[r2SCAN+rVV10] bare Ru(0001), reaction Hf(NEtMe)4 → Hf(NEtMe)3* + NEtMe* (Hf(NEtMe)4 = tetrakis(ethylmethylamido)hafnium) at a full inhibitor layer of trimethoxy(propyl)silane (bound by Si(nPr)(OMe)3 → SiC6H15O3* + ½ H2; 1.9 per nm²), 1.57 nm² cell (remark: the inhibitors move aside, over an unknown barrier): Bader charge of the reacting Ru atom at the transition state = 0.19 e, Bader charge of the reacting Hf atom at the transition state = 2.40 e, Bader charge of the reacting N atom at the transition state = -1.07 e